{"compound": "L12 Rh3Ta", "system": "Pt_Ta, 1/8 substitution", "method": "optB88-vdW", "density of states within about 0.4 eV of the Fermi energy [states/eV per atom]": 0.780}
{"compound": "Al2HfZn", "space_group": "P4/mmm, tetragonal", "system": "In_Zn, 1/8 substitution", "method": "PBEsol", "density of states within about 0.4 eV of the Fermi energy [states/eV per atom]": 0.267}
{"compound": "Ge2La2Sn", "space_group": "P4/mbm, tetragonal", "method": "HSE06", "density of states within about 0.4 eV of the Fermi energy [states/eV per atom]": 0.355}
{"compound": "V4W5", "space_group": "I4/mmm, tetragonal", "system": "neutral vanadium-on-tungsten antisite defect (14-fold site), 27-atom simulation cell", "method": "r2SCAN+SOC", "density of states within about 0.4 eV of the Fermi energy [states/eV per atom]": 0.889}
{"compound": "La4PdRh", "space_group": "P4/mcc, tetragonal", "method": "PBEsol", "density of states within about 0.4 eV of the Fermi energy [states/eV per atom]": 1.237}
{"compound": "AgCuPt8", "space_group": "P4/m, tetragonal", "method": "HSE06", "density of states within about 0.4 eV of the Fermi energy [states/eV per atom]": 0.631, "energy of mixing ΔE_mix (reference states: Pt4Cu and Pt4Ag, both in space group I4/m) [meV/atom]": 1.583}
{"compound": "NbPt3", "space_group": "P21/m", "method": "r2SCAN+rVV10", "density of states within about 0.4 eV of the Fermi energy [states/eV per atom]": 0.465}
{"compound": "hexagonal Ca5Ir3O12", "space_group": "P-62m", "system": "bismuth substitutional on iridium, 1/6 substitution", "method": "SOGGA", "density of states within about 0.4 eV of the Fermi energy [states/eV per atom]": 0.495}
{"compound": "AgAu5Ga6Zn3", "space_group": "P-62m, hexagonal", "system": "short dopant–dopant distance", "method": "HSE06", "density of states within about 0.4 eV of the Fermi energy [states/eV per atom]": 0.314}
{"compound": "Cu2MgSnTe4", "space_group": "P-42m, tetragonal", "system": "Cd_Cu, x_Cd = 12.5%", "method": "PBEsol", "density of states within about 0.4 eV of the Fermi energy [states/eV per atom]": 0.176}
{"compound": "L12 Pt3Sn", "space_group": "Pm-3m, cubic", "method": "PBEsol", "density of states within about 0.4 eV of the Fermi energy [states/eV per atom]": 0.337}
{"compound": "AsBiHg", "space_group": "P3m1, trigonal", "method": "r2SCAN+SOC", "density of states within about 0.4 eV of the Fermi energy [states/eV per atom]": 0.260}
{"compound": "B20 NiSi", "space_group": "P213, cubic", "system": "Sn_Si, x_Sn = 25%", "method": "PBEsol", "density of states within about 0.4 eV of the Fermi energy [states/eV per atom]": 0.426}
{"compound": "AuCu2Sn3", "space_group": "P-3m1, trigonal", "system": "Ge_Sn (site 2 of 3), 1/18 substitution", "method": "SG4", "density of states within about 0.4 eV of the Fermi energy [states/eV per atom]": 0.326}
{"compound": "Al4CuLa2Pd3", "space_group": "P-4m2, tetragonal", "system": "Ni_Cu, 1/4 substitution", "method": "r2SCAN", "density of states within about 0.4 eV of the Fermi energy [states/eV per atom]": 0.677}
{"compound": "MnFeCo2", "space_group": "I-4m2", "system": "Ni substituting for Co (site 2 of 2), 6.25% Ni", "method": "r2SCAN", "density of states within about 0.4 eV of the Fermi energy [states/eV per atom]": 0.951, "electron spin polarization in an energy window around E_F [%]": -47.55, "net spin magnetisation per cell [μ_B]": 73.42, "largest local spin magnetic moment μ_spin [μ_B]": 3.252}
{"compound": "Br2Ca3Cu2O4", "space_group": "I4/mmm, tetragonal", "system": "Cl_Br, x_Cl = 10%", "method": "PBEsol+D3(BJ)", "density of states within about 0.4 eV of the Fermi energy [states/eV per atom]": 0.147}
{"compound": "Sr4CdCuP2As2", "space_group": "Cm", "method": "HSE06", "density of states within about 0.4 eV of the Fermi energy [states/eV per atom]": 0.259}
{"compound": "HfZrCGe", "space_group": "P-6m2", "system": "neutral Zr-on-Hf antisite, 32-atom cell", "method": "PBEsol", "density of states within about 0.4 eV of the Fermi energy [states/eV per atom]": 0.351}
{"compound": "Au5Cu6Pt", "space_group": "Immm, orthorhombic", "method": "PBEsol", "density of states within about 0.4 eV of the Fermi energy [states/eV per atom]": 0.266, "modulus of rigidity (Hill average) [GPa]": 58.46, "isotropic Young's modulus in the Voigt–Reuss–Hill (VRH) scheme [GPa]": 158.4, "ν_VRH": 0.355, "longitudinal sound velocity v_l (polycrystalline) [km s⁻¹]": 4.103, "transverse sound velocity v_t of the polycrystalline aggregate [km s⁻¹]": 1.948}
{"compound": "P2Pt2SrY", "space_group": "P-3m1, trigonal", "system": "S_P, 1/8 substitution", "method": "HSE06", "density of states within about 0.4 eV of the Fermi energy [states/eV per atom]": 0.174}
{"compound": "Al12Co7", "space_group": "P-1, triclinic", "system": "Ge_Al (site 4 of 6), 1/24 substitution", "method": "HSE06", "density of states within about 0.4 eV of the Fermi energy [states/eV per atom]": 0.232}
{"compound": "Al3GaLa2Zn4", "space_group": "P-4m2, tetragonal", "system": "neutral V_Al (5-fold site), 30-atom simulation cell", "method": "PBEsol", "density of states within about 0.4 eV of the Fermi energy [states/eV per atom]": 0.423}
{"compound": "HfSe6TaTi", "space_group": "P1, triclinic", "method": "rVV10", "density of states within about 0.4 eV of the Fermi energy [states/eV per atom]": 0.437}